First-principles data

Calculations on the cadmium gallium nitride Cd3GaN (Pm-3m) with r2SCAN+SOC yield an electronic density of states near the Fermi level (within about 0.2 eV) of 0.538 states/eV per atom.

Calculations on a 2D form of MnPTe3 with DFT-HSE06 (remark: doubtful: this k-mesh is coarse for a metal) yield a WF of 4.89 eV.

Calculations on the indium aluminum phosphide InAlP2 (P3m1) ((11-20) biaxial strain, ε = +2%) with DFT-PBEsol yield a cell length a of 4.046 Å, a unit-cell parameter c of 6.718 Å, a density of 3.613 g cm⁻³, an average nearest-neighbour interatomic distance of 2.434 Å, a distance from aluminum to the closest atom in its first coordination shell of 2.396 Å and a longest Al–X distance (X = first-shell neighbor) of 2.453 Å.

With DFT-r2SCAN, we obtain for In4PAsSb2 (R3m) (under +4.5% shear between [1-100] and [0001]) (remark: doubtful: so small a gap may close between the k-points) a calculated Eg of 0.02 eV.

With DFT-PBEsol, we obtain for the iridium silver nitride IrAg3N (Pm-3m) a density of 12.19 g cm⁻³, an average nearest-neighbour interatomic distance of 2.254 Å, a cell length a of 4.164 Å and an average Ag-site bond length (2 nearest neighbors) of 2.082 Å.

Calculations on TeSe11 (C2) (-1.2% biaxial strain in the (001) plane) with PBE+D3(BJ) yield a longest Se–X distance (X = first-shell neighbor) of 2.635 Å and a strain perpendicular to the (001) plane of 0.735 %.

Calculations on InScN2 (P-4m2) (on the lattice of InGaN2) with DFT-PBE yield a min. optical phonon freq. at Γ (imag. as negative) of 137.3 cm⁻¹.

With Stillinger-Weber (force field), we obtain for CdZnSeTe (R3m) (biaxially strained by +2.4% in the (10-10) plane, cell otherwise fixed) an energy difference ΔE with respect to the unstrained lattice of 12.52 meV/atom and an average in-plane stress (tensile positive) of 2.879 GPa.

With DFT-r2SCAN, we obtain for a 2D form of TaMoSeTe3 an electronic density of states near the Fermi level (within about 0.2 eV) of 0.627 states/eV per atom.

Calculations on tetragonal potassium bifluoride (+0.75% uniaxial deformation along [110]) with MACE-MPA-0+D3(BJ) (machine-learned potential) yield an energy difference ΔE with respect to the unstrained lattice of 0.150 meV/atom and a uniaxial tensile stress (negative in compression) of 0.461 GPa.

Calculations on Fe2Ni intermetallic (C2/m) with MACE-MPA-0 (machine-learned potential) (remark: without LO-TO splitting) yield a highest optical phonon frequency at Γ of 231 cm⁻¹.

Calculations on HoCr2BP (Cmcm) with DFT-PBE yield a formation enthalpy of -0.51 eV/atom.